crystal  system  method  remark  result
β-Si3N4(0001) (6.0 NH2/nm², 6.0 NH/nm²) after F substitution of 6.0 NH2/nm²  1.50 nm² supercell  r²SCAN+rVV10  -  mean Bader charge (added F bonded to 1 Si) -0.88 e; mean F-Si bond length (added F bonded to 1 Si) 1.594 Å
H2 adsorbate on hexagonal La2O3(0001) bearing 10.0 OH per nm² from hydroxylation  non-dissociative adsorption, θ = 0.83 nm⁻²  r²SCAN+rVV10  one of several forms of this termination; the surface is metastable, as it has a lower form  deformation energy of the surface 0.00 eV; deformation energy of the adsorbate 0.00 eV; interaction energy of the deformed adsorbate and surface -0.13 eV; nonlocal dispersion term of the adsorption energy -0.06 eV; zero-point energy change on adsorption 0.09 eV; highest harmonic wavenumber of the adsorbate 4295 cm-1
vapor-phase conversion of SiH2I2 and Al(CH3)3 into SiHI2CH3 and AlH(CH3)2 by exchange of ligands  -  PW6B95-D3(BJ)//ωB97X-D3(BJ)  not checked against measurements  activation enthalpy at 298 K (from separated reactants, singlet path) 51.6 kJ/mol
amorphous mixed oxide of indium, gallium and zinc in the atomic proportions 1:3:2  O atom (bonded to 2 In and 1 Zn at 1.96 to 2.12 Å), pristine, quenched model 7  HSE06 on r²SCAN geometries  such values missed their lab check; a learned potential made the glass  quadrupole coupling C_Q of ¹⁷O 6.42 MHz
surface-hydroxylated (0001) α-Al2O3 (areal density of bridging OH = 15.3 nm⁻²)  C atom (in C4H10Al; bonded to 3 H and C; one of 2 alike) of the adsorbed product of the step O-H* + AlEt3 → O-AlEt2* + C2H6, θ = 0.73 nm⁻²  PBEsol ΔSCF on r²SCAN+rVV10 geometries  its lab check passed, but had no case like this; the product may have lower forms  core-level C 1s binding energy (from the vacuum level of the adsorbate-free surface, calibrated to one measured line) 288.79 eV
initially bare Cu(111), after adsorbing 13.7 S per nm²  reaction 1/2 S2(g) → S(surface), 0.66 nm² cell  r²SCAN+rVV10  this method missed its lab check; a rebuilt layer, which a real surface needn't reach  mean reaction energy (from zero up to this coverage) -1.64 eV; mean reaction energy (from 9.1 per nm² up to this coverage) -1.21 eV
uncovered (0001) face of cobalt  surface Co atom (bonded to 9 Co, and to 2 C of the adsorbate; 0.1 Å above the adsorbate-free surface's top heavy atom) beside intact adsorbed aniline, θ = 1.19 nm⁻²  PBEsol ΔSCF on r²SCAN+rVV10 geometries  its lab check passed, but had no case like this; about the mean of a spin-split line  core-level Co 2p3/2 binding-energy shift (relative to the substrate's own line) -0.14 eV
interstitial H in a stack of monoclinic HfO2(010) between TiN(001) electrodes with 3.7 extra O per nm²  2.2 Å from the outermost electrode layer at interface 1, areal density 9.4×10¹³ cm⁻²  r²SCAN  one site in one model  number of Bader electrons that the electrode gains from the defect 0.48; length of the H atom's shortest bond, to O 0.970 Å; Bader charge of the H atom 0.60 e
amorphous SiO2 with 4.1 OH per nm²  band of the antisymmetric C-H stretch of CH3 bonded to N (mixed with the symmetric C-H stretch of CH3 bonded to C; 7 modes per cell) at the reacting site after the step O-H* + Hf(NEtMe)4 → O-Hf(NEtMe)3* + HNEtMe, 1.5 nm² cell  rev-vdW-DF2  not checked against measurements; one small patch, and a learned potential made the glass; the product may have lower forms  infrared intensity (per cell, field normal to the surface) 20 km/mol
amorphous Al2O3 on amorphous SiO2  O atom (bonded to 3 Al at 1.76 to 1.92 Å; 2.5 Å from the defect's centre; 3.7 Å into the amorphous Al2O3 from the interface) at interstitial H (charge -1; 5.4 Å into the amorphous Al2O3 from the interface) in a stack  HSE06  one small model of the interface; includes a wider rearrangement of the stack; atoms move off their sites  intrinsic-atomic-orbital (IAO) charge of O (ground state) -0.89 e
am-InGaZnO4  O atom (bonded to 1 In and 2 Ga; 2.90 Å from the defect) at an O vacancy holding one H (charge +1; as H on metal; the missing O was bonded to 3 In and 1 Ga; nearest metals In at 2.2 Å, Ga at 2.3 Å, In at 2.3 Å, In at 2.7 Å and Ga at 3.6 Å)  r²SCAN  such values missed their lab check; a learned potential made the glass  quadrupole coupling C_Q of ¹⁷O 5.15 MHz; field-gradient asymmetry η 0.39
*CH3CCCCH3 → *CH3CCCCH2 + *H over Mo(110)  -  rev-vdW-DF2  -  C-H distance in the transition state (breaking bond) 1.60 Å; magnitude of the transition state's imaginary frequency (rigid slab) 1045 cm-1; net Bader charge on the adsorbate in the transition state -1.77 e; zero-point correction to the forward barrier -0.16 eV
Ti(N(CH3)2)2 adsorbed on N/Ti-terminated TiN(100)  -  rev-vdW-DF2  -  shortest bond from adsorbate Ti to surface N 1.88 Å; shortest bond from adsorbate Ti to surface Ti 2.90 Å; shortest bond from adsorbate N to surface Ti 2.33 Å; Ti-N bond length within the adsorbate 2.07 Å; C-N bond length within the adsorbate 1.47 Å
gas-phase ligand exchange Si(CH3)3(N(CH3)2) + SiH2Cl2 → SiCl(CH3)3 + SiH2ClN(CH3)2  -  transition-state theory with Eckart tunneling on PBE0-D3(BJ)//ωB97X-D3(BJ)  not checked against measurements  log10 of the rate constant in cm³ molecule⁻¹ s⁻¹ (100 °C, high-pressure limit) -28.0; log10 of the rate constant in cm³ molecule⁻¹ s⁻¹ (200 °C, high-pressure limit) -25.6; log10 of the rate constant in cm³ molecule⁻¹ s⁻¹ (300 °C, high-pressure limit) -24.1; log10 of the rate constant in cm³ molecule⁻¹ s⁻¹ (400 °C, high-pressure limit) -22.9
bare GaAs(110)  reaction PH3(g) → PH2* + H* (dissociative adsorption; PH2 goes to the Ga atom and H to the As atom) at two bonded surface atoms (bare Ga and bare As), 1.35 nm² supercell  rev-vdW-DF2//r²SCAN+rVV10  not checked against measurements  adsorption energy before reaction (negative if bound) -0.65 eV; reaction energy (from the separated reactants to the product) -0.40 eV
a-MoO3 with 4.1 OH/nm² (Mo native oxide model)  reaction O-H* + HfCl4 → O-HfCl3* + HCl at a full inhibitor layer of butanethiol (bound by BuSH + OH* → C4H9S* + H2O; 4.1 per nm²), less one molecule per cell,, in-plane cell area 1.46 nm², pressure of the gas 10 Pa  transition-state theory on optB88-vdW//r²SCAN+rVV10  not checked against measurements; from a constrained structure, not a true saddle; one patch of a glass that a learned potential made; the products lie above the transition state; with estimated vibrations  Arrhenius activation energy of the reaction from the adsorbed state (250 °C) 0.51 eV; log10 of the rate constant of the reaction from the adsorbed state in s⁻¹ (250 °C) 8.2; log10 of the reaction probability per collision (250 °C) 0.0